Li3Al2GaO6 [C2/m] by DFT (PBEsol) -> mean distance from Al to its 6 nearest neighbours 1.924 Å, mean distance from Ga to its 6 nearest neighbours 1.989 Å
GdSeO3Cl(010) surface [Pnma], 3.5 Å thin film by hybrid DFT (HSE06) -> ionization energy 7.92 eV
Rb3As2 [C2/c] by DFT (r2SCAN) -> lattice constant a 9.077 Å, lattice constant b 9.283 Å, lattice constant c 9.118 Å
Pb3Sn2SSe4 [I4/mmm], neutral selenium on the lead site (Se_Pb) (next to 6 Se), 30-atom host supercell, chemical potentials taken from the elemental phases by r2SCAN+rVV10 -> formation energy 2.40 eV
Co2PtNi8 [C2/m], (100) surface, 6.1 Å film by hybrid DFT (HSE06) (remark: doubtful: the cells may be in different spin or electronic states, so their differences needn't come from the stated change) -> density of states within about 0.2 eV of the Fermi level 0.209 states/eV per atom, spin polarisation near the Fermi level -22.18 %, largest spin moment on one atom 2.103 μB
Au4In3Sn3Sb2 [Cm], neutral vacancy on the gold sublattice (V_Au) (next to 5 In and 3 Sb), simulation box of 36 atoms by DFT (PBEsol) -> mean outward shift of the defect site's first shell of neighbours -0.149 Å, largest shift of a host atom 0.208 Å
ordered WS1.5Te0.5 [Cm], 2D slab, layer count 1 by MACE-MPA-0+D3(BJ) (machine-learned potential) -> formation energy -0.58 eV per atom
HfPt2S6 [R-3], sheet, 1 layer by HSE06+D3 -> mean distance to the nearest neighbour 2.404 Å, height between the outermost atoms 2.759 Å, lattice constant a 6.020 Å
ordered Zr0.5Ti0.5MoSi2 [Pmm2], hafnium dopant on a zirconium site (Hf_Zr), 1 out of 4 by DFT (PBEsol) -> substitution energy 0.00 eV
Hf3Ti2TaN6 [C2/m], (010) surface, 4.7 Å film by PBEsol+DMFT -> largest lasting moment of a d shell in the paramagnet 0.186 μB, largest instantaneous moment of a d shell 1.475 μB, mass enhancement of the quasiparticles 1.121
Y5Ge3 [P63/mcm], As substituting for Ge, 1 in 12 by r2SCAN+SOC -> density of states within about 0.4 eV of the Fermi level 0.548 states/eV per atom
FeIr2Rh(100) surface [I4/mmm], 7.6 Å thin film by hybrid DFT (HSE06) -> work function 4.70 eV